First-principles data

According to r2SCAN+rVV10, LiAgBr3 (space group Cc, no. 9) has an orbital-resolved DOS at EF for Ag 4d (eV⁻¹ per Ag atom) of 0.50 and an orbital-resolved DOS at EF for Br 4p (eV⁻¹ per Br atom) of 0.44.

According to DFT (r2SCAN), YSc4Al5 (space group P4/mmm, no. 123) has an average QTAIM atomic volume of Y of 17.4 Å³, an average QTAIM atomic volume of Sc of 12.7 Å³ and an average QTAIM atomic volume of Al of 26.3 Å³.

At the r2SCAN+rVV10 shifted to the HSE06 gap level, YPSe2S2 (space group P-1, no. 2) shows a principal refractive index at 589 nm (40° from b) of 2.52, a refractive index at 42° from [001] at a wavelength of 589 nm of 2.56 and a principal refractive index at 589 nm (20° from a) of 2.70.

According to DFT (r2SCAN), CaLa2Rh4As3 (space group P-4m2, no. 115) has a magnitude of the La quadrupole coupling constant of 30.9 MHz and a highest NQR transition frequency for La of 6.25 MHz.

According to r2SCAN+U, Li3Co4O8 (space group R-3m, no. 166) has an electric field gradient Vzz at Li of -0.048 ×10²¹ V/m², an electric field gradient asymmetry η at the lithium nucleus of 0.80, a magnitude of the Li quadrupole coupling constant of 0.046 MHz and a highest NQR transition frequency for Li of 0.026 MHz.

At the DFT (r2SCAN) level, Sc4AsTe2Se (space group P2/m) shows a bulk resistivity times mean free path along the axis where the product is largest of 41.0 ×10⁻¹⁶ Ω m².

At the hybrid DFT (HSE06) level, Ba2HgF6 (space group Immm) shows a computed electronic band gap of 5.1 eV.

According to DFT (r2SCAN), KLiCdO2 (space group C2/m, no. 12) has a mh* along b of 1.0 m₀, an effective hole mass along a direction 4° from the a axis of 5.5 m₀ and an effective mass of holes at 4° to the ab-plane normal of 18 m₀.

At the DFT (r2SCAN) level, Ta2MoAu (space group P4/mmm) shows an unscreened intraband plasma energy of 4.82 eV, a lowest-energy plasmon of 14.88 eV, a total solar absorptance of an opaque surface of 44 %, a luminous transmittance of a 10 nm thick film of 18 %, a spectral extent of optical hyperbolicity of 0.00 eV and an average imaginary part of the interband relative permittivity (800–2500 nm) of 31.

At the r2SCAN+rVV10 level, LuTiO3I (space group C2/m, no. 12) shows a mh* along b of 0.28 m₀, an effective hole mass along a direction 3° from the a axis of 12 m₀ and an effective mass of holes at 3° to the ab-plane normal of 40 m₀.

At the DFT (r2SCAN) level, Au2ZrAl (space group Fm-3m) shows a N(EF) of 0.30 per eV per atom.

According to r2SCAN shifted to the HSE06 gap, BaVS3 (space group Cc) has a long-wavelength index of refraction of 2.60, an ion-clamped dielectric constant of 6.78, a RI at 589 nm of 3.05, a long-wavelength refractive-index anisotropy of 0.258, a birefringence at a wavelength of 589 nm of 0.450 and a threshold energy for direct absorption of 1 per micrometer of 2.19 eV.

According to r2SCAN+U, CrSnO4 (space group I-4m2, no. 119) has an orbital-resolved DOS at EF for Cr 3d (eV⁻¹ per Cr atom) of 0.14, an orbital-resolved DOS at EF for Sn 5s (eV⁻¹ per Sn atom) of 0.00, an orbital-resolved DOS at EF for Sn 5p (eV⁻¹ per Sn atom) of 0.002 and an orbital-resolved DOS at EF for O 2p (eV⁻¹ per O atom) of 0.044.

At the DFT (r2SCAN) level, ScRuSi (space group Pnma, no. 62) shows a bulk modulus B0 of 162 GPa.

At the DFT (r2SCAN) level, Ca2ScZrAs4 (space group P2/m) shows an orbital-resolved DOS at EF for Ca 3d (eV⁻¹ per Ca atom) of 0.13, an orbital-resolved DOS at EF for Sc 3d (eV⁻¹ per Sc atom) of 0.15, an orbital-resolved DOS at EF for Zr 4d (eV⁻¹ per Zr atom) of 0.17, an orbital-resolved DOS at EF for As 4s (eV⁻¹ per As atom) of 0.004 and an orbital-resolved DOS at EF for As 4p (eV⁻¹ per As atom) of 0.42.

At the r2SCAN+rVV10 level, Y6Ge3TeSe2 (space group C2/m, no. 12) shows an interband imaginary permittivity ε″ at 3 eV of 8.4 and an interband imaginary permittivity ε″ at 5 eV of 7.6.

According to hybrid DFT (HSE06), K3YSb2Te6 (space group C2/m, no. 12) has a computed electronic band gap of 1.9 eV.

At the r2SCAN+rVV10 level, germanium telluride (GeTe) (space group P3m1, no. 156) shows an occupation n_4s per Ge atom of 1.9, a mean energy of the filled germanium 4s states measured from the Fermi level of -7.88 eV, an occupation n_4p per Ge atom of 2.2, a mean energy of the filled germanium 4p states measured from the Fermi level of -3.82 eV, an occupation n_5s per Te atom of 1.8 and a mean energy of the filled tellurium 5s states measured from the Fermi level of -11.88 eV.

At the DFT (r2SCAN) level, TiPd6Cu (space group P4/mmm, no. 123) shows an occupation n_3d per Ti atom of 2.6, a mean energy of the filled titanium 3d states measured from the Fermi level of -2.57 eV, an occupation n_4d per Pd atom of 9.3, a mean energy of the filled palladium 4d states measured from the Fermi level of -2.87 eV, an occupation n_3d per Cu atom of 9.8 and a mean energy of the filled copper 3d states measured from the Fermi level of -2.08 eV.

At the DFT (r2SCAN) level, NaSrPaO4 (space group Imma, no. 74) shows an average QTAIM atomic volume of Na of 11.1 Å³, an average QTAIM atomic volume of Sr of 17.7 Å³, an average QTAIM atomic volume of Pa of 16.7 Å³ and an average QTAIM atomic volume of O of 20.1 Å³.

According to r2SCAN+rVV10, CaSc4Te6 (space group Cmcm, no. 63) has a bare plasma frequency ωpl of 2.29 eV, an rms electron group velocity at EF of 3.44 ×10⁵ m/s, a ρλ of 34.4 ×10⁻¹⁶ Ω m², a plasma frequency along the direction where it is lowest of 0.65 eV, a plasma frequency along the direction where it is highest of 2.88 eV and a resistivity–mean free path product along the best axis of 22.6 ×10⁻¹⁶ Ω m².

According to DFT (r2SCAN), Y4AgInO (space group Cmcm, no. 63) has an orbital-resolved DOS at EF for Y 4d (eV⁻¹ per Y atom) of 0.25, an orbital-resolved DOS at EF for Ag 4d (eV⁻¹ per Ag atom) of 0.017, an orbital-resolved DOS at EF for In 5s (eV⁻¹ per In atom) of 0.004, an orbital-resolved DOS at EF for In 5p (eV⁻¹ per In atom) of 0.13 and an orbital-resolved DOS at EF for O 2p (eV⁻¹ per O atom) of 0.010.

At the r2SCAN+rVV10 shifted to the HSE06 gap level, C22H10O4 (space group P-1, no. 2) shows a computed offset of the absorption onset above the band gap of 0.13 eV, a threshold energy for direct absorption of 10 per micrometer of 3.10 eV, a direct-transition absorption coefficient α(589 nm) of 0.00 per μm and a photovoltaic efficiency limit of a 0.5 μm film from direct optical transitions of 7.6 %.

According to DFT (r2SCAN), LaCo3Zn2 (space group P6/mmm) has a dNN(Co–Zn) of 2.54 Å and a dNN(La–Zn) of 2.96 Å.